{"compound": "InP", "space_group": "F-43m", "system": "substitutional Cd on the In site at the P-core 30° Shockley partial, Burgers vector 1/6⟨112⟩, line along ⟨110⟩, glide plane (111), core structure: glide set, with its core atoms paired along the line, one defect per 16.7 Å of line", "method": "r2SCAN", "nearest-neighbor distance of Cd at the dislocation core, charge state -1 [angstrom]": 2.56, "Löwdin charge on Cd at the dislocation core in charge state -1 [e]": 1.27, "distance of the lowest-energy site from the dislocation core centre, charge state -1 [angstrom]": 2.0, "excess Voronoi volume, in the undecorated dislocation core, of the lowest-energy site for defect charge -1 [%]": 9.8}
{"compound": "AsGa", "space_group": "F-43m", "system": "Cd substituting for Ga at the Ga core of a 90° Shockley partial, Burgers vector 1/6⟨112⟩, line along ⟨110⟩, glide plane (111), core structure: glide set, with the double-period reconstruction, one defect per 16.0 Å of line", "method": "r2SCAN", "nearest-neighbor distance of Cd at the dislocation core, charge state +1 [angstrom]": 2.59, "Löwdin charge on Cd at the dislocation core in charge state +1 [e]": 1.26, "distance of the lowest-energy site from the dislocation core centre, charge state +1 [angstrom]": 2.6, "excess Voronoi volume, in the undecorated dislocation core, of the lowest-energy site for defect charge +1 [%]": 3.8}